Computed values

r²SCAN + T-matrix and Boltzmann transport run on 4H-SiC, Y at the C position, 4H polytype, C k site, charge state +3, off-site Y resembling an interstitial-vacancy pair, free-carrier scattering neglected, defect concentration 1×10²⁰ cm⁻³, directionally averaged (remark: this method missed its lab check on dopants that give free carriers; the defect's scattering is probably a little low) finished: kL (T = 200 K) = 201 W/m-K, kL (T = 400 K) = 94.3 W/m-K, kL (T = 600 K) = 67.5 W/m-K